{"formula": "slab of Pca2_1 ZrO₂(001) in contact on both sides with the Co face of short-circuited CoSi₂(001) electrodes", "case": "8 cation planes thick, fluorite-type CoSi2 strained to fit the film, abrupt single-domain model, polarization counted from cubic fluorite, polarized from bottom to top, with one O moved from the film's outermost layer into the electrode at the top interface, one per 53 Å², neutral cell", "xc": "PBEsol on r²SCAN+rVV10 geometries", "remark": "the same calculation in r2SCAN+rVV10 missed its lab check", "energy with that O displaced into the electrode, relative to leaving it in place [eV]": 3.21}